First-principles data

zinc blende Ge0.5Si0.5, Se(Ge) / DD-RSH-CAM / ZPL position for electron capture by a center of charge +2: 0.65 eV
cubic ordered Mg0.125Zn0.875Se [F-43m], Ti(Mg), ordered alloy / r2SCAN with HSE06 band edges (remark: this method missed its lab check on levels) / zero-phonon line for hole capture in charge state 0: 1.64 eV / lattice reorganization energy λ (h⁺ capture, initial q = 0): 0.27 eV / mean phonon energy of the q → q + 1 hole-capture transition with q = 0: 25 meV / lower-bound estimate of the Huang–Rhys parameter S for hole trapping in charge state 0: 11.0 / classical barrier for nonradiative hole capture in charge state 0: 1.71 eV / spectral width of the emission at T = 300 K (h⁺ capture, initial q = 0): 0.29 eV
2H-WSe2 [P63/mmc], Si on Se's site / HSE06 hybrid DFT / ZPL position for electron capture by a center of charge 0: 0.95 eV / Franck-Condon shift d_FC for capture of an electron by a center of charge 0: 0.28 eV / avg. phonon energy (e⁻ capture at q = 0): 36 meV / lower-bound estimate of the Huang–Rhys parameter S for electron trapping in charge state 0: 7.9 / classical ΔE_b for nonradiative electron capture at charge 0: 0.40 eV / vertical emission energy for radiative electron capture by the 0 state: 0.67 eV
monoclinic ordered Sc0.125Al0.875N [Cm], P(i), ordered alloy / DD-RSH-CAM (remark: a lower state may be missing; this method missed its lab check on levels) / zero-phonon line for hole capture in charge state -1: 4.11 eV / lattice reorganization energy λ (h⁺ capture, initial q = -1): 1.54 eV / photoluminescence peak energy for radiative recombination of a valence-band hole with the defect in charge state -1: 2.57 eV / spectral width of the emission at T = 300 K (h⁺ capture, initial q = -1): 0.75 eV
orthorhombic disilicon dinitride oxide [Cmc2_1], P(N) / DD-RSH-CAM / ZPL position for electron capture by a center of charge +1: 6.30 eV / Franck-Condon shift d_FC for capture of an electron by a center of charge +1: 1.11 eV / avg. phonon energy (e⁻ capture at q = +1): 77 meV / lower-bound estimate of the Huang–Rhys parameter S for electron trapping in charge state +1: 14.4 / classical ΔE_b for nonradiative electron capture at charge +1: 6.04 eV / vertical emission energy for radiative electron capture by the +1 state: 5.18 eV
wurtzite zinc monoxide, F(i) / HSE06 hybrid DFT (remark: a lower state may be missing; this method missed its lab check on levels) / ZPL position for electron capture by a center of charge 0: 1.67 eV / Franck-Condon shift d_FC for capture of an electron by a center of charge 0: 1.57 eV / avg. phonon energy (e⁻ capture at q = 0): 47 meV / classical ΔE_b for nonradiative electron capture at charge 0: 0.00 eV
antiferroelectric lead(II) zirconate, Ca(Pb), 4h site, CN = 8 (O), d_avg = 2.73 Å / r2SCAN with HSE06 band edges (remark: may be too deep) / zero-phonon line for hole capture in charge state -2: 3.30 eV / lattice reorganization energy λ (h⁺ capture, initial q = -2): 0.84 eV / mean phonon energy of the q → q + 1 hole-capture transition with q = -2: 42 meV / classical barrier for nonradiative hole capture in charge state -2: 1.81 eV / spectral width of the emission at T = 300 K (h⁺ capture, initial q = -2): 0.54 eV
sapphire (aluminum(III) oxide), Ta(i) / HSE06 hybrid DFT (remark: a lower state may be missing; the guest may have taken a host atom's site; this method missed its lab check on levels) / zero-phonon line for hole capture in charge state +3: 4.29 eV / lattice reorganization energy λ (h⁺ capture, initial q = +3): 2.08 eV / photoluminescence peak energy for radiative recombination of a valence-band hole with the defect in charge state +3: 2.21 eV / spectral width of the emission at T = 300 K (h⁺ capture, initial q = +3): 0.91 eV